Simulation summary

compound	case	method	remark	¹⁷O C_Q [MHz]
amorphous InGaZnO4 (a-InGaZnO4)	O atom (bonded to 1 In and 2 Ga; 2.50 Å from the defect) at interstitial H (charge +1; as a hydroxyl; nearest metals Zn at 2.2 Å, In at 2.5 Å, In at 2.6 Å, Ga at 2.6 Å and In at 2.7 Å)	LAK on r2SCAN geometries	such values missed their lab check; a learned potential made the glass	4.63